DFT results

With r²SCAN, we obtain for the Sc6Sn2O(02-21) surface (P-3m1) a workfunction of 3.37 eV. With r²SCAN, we obtain for the trinickel silicide(2 1 1) surface (Pm-3m) (non-spin-polarized) a workfunction of 4.80 eV. With r²SCAN, we obtain for the Li4Sn3(1 1 0) surface (Immm) a workfunction of 3.84 eV. Calculations on the CaPd2Si(2 1 1) surface (Pnma) with r²SCAN yield a workfunction of 3.77 eV. Calculations on the PaPt3(10-12) surface (P63/mmc) with r²SCAN yield a workfunction of 4.60 eV. Calculations on the (101) surface of Ti2V3C4 (C2/m) with r²SCAN yield a workfunction of 4.03 eV. Calculations on the V5Ge2B(1 0 0) surface (I4/mcm) with r²SCAN yield a workfunction of 4.62 eV. Calculations on the Zr3ZnN(0 1 1) surface (Cmcm) with r2SCAN+rVV10 yield a workfunction of 3.65 eV. With r²SCAN, we obtain for the Mn2Fe3Al3(1 1 4) surface (Immm) a workfunction of 4.54 eV. Calculations on the Pt8In2As(1 1 3) surface (P4/mmm) with r²SCAN yield a workfunction of 5.01 eV. With r²SCAN, we obtain for the CuAl2-type Ta2Ni(0 0 1) surface (non-spin-polarized) a workfunction of 4.33 eV. With r2SCAN+rVV10, we obtain for the Laves phase RbBi2(3 3 1) surface a workfunction of 2.96 eV.